hcp elemental tin(11-20) surface (space group No. 194), slab thickness = 6.7 Å / rVV10 (remark: doubtful) / density of states within about 0.2 eV of the Fermi level 0.374 states/eV per atom